GeTiO3, atomically thin sheet by DFT-PBEsol => lattice constant a 4.988 Å, height between the outermost atoms 4.065 Å
In4GaPAs4 [R3m] by DFT-PBEsol => lattice constant a 4.217 Å, lattice constant c 51.70 Å, density 5.377 g/cm³, mean distance to the nearest neighbour 2.548 Å, shortest distance between two atoms 2.362 Å
Al5PAs3Sb [Cm], (010) surface, 4.1 Å film by DFT (LDA) => ionization potential 5.76 eV
CsSrBr3 [Pnma], (100) surface, 4.2 Å film by DFT-PBEsol => electron affinity 2.34 eV
monoclinic GaIn4P5 [No. 8], neutral interstitial Ga, 30 atoms/cell by DFT-PBEsol (remark: doubtful) => net spin moment of the cell 0.142 μB, largest spin moment on one atom 0.015 μB
orthorhombic AlCuH4 [No. 65], (100) surface plane, 5.9-Å-thick slab by DFT-PBE => calculated smallest direct gap 0.798 eV
monoclinic SiO2 (silica) [No. 9], (010) surface plane, 4.4-Å-thick slab by SevenNet-l3i5 (machine-learned potential) => surface energy 0.55 J/m2 [experiment: SiO2 (amorphous): mean surface energy = 0.27 J/m² (surface enthalpy)]
beta-NaFeO2-type zinc germanium nitride, (100) surface plane, 13.6-Å-thick slab by PBE0@PBE => calculated smallest direct gap 3.142 eV [experiment: bulk ZnGeN2 (Pna21): band gap = 3.2 eV]
rhombohedral HgK4P2 [No. 166], neutral Hg monovacancy, 28 atoms/cell by DFT-PBE => mean outward shift of the defect site's first shell of neighbours -0.033 Å, largest shift of a host atom 0.172 Å
monoclinic Li4H3O3Br [No. 11], Co substitutional on Li (site 1 of 3), 12.5% Co-doped by DFT-PBE => net spin moment of the cell 2 μB, largest spin moment on one atom 1.801 μB
tetragonal CoMnLi2As2 [No. 115], Sn substitutional on As, 12.5% Sn-doped by DFT-PBE (remark: doubtful) => density of states within about 0.4 eV of the Fermi level 0.549 states/eV per atom, spin polarisation near the Fermi level -3.55 %, net spin moment of the cell 7.314 μB, largest spin moment on one atom 2.580 μB
hexagonal BiHg2K2Sb [No. 187], neutral Bi antisite on the Sb site, 24-atom supercell, referenced to the pure elements by DFT-PBEsol => formation energy 0.20 eV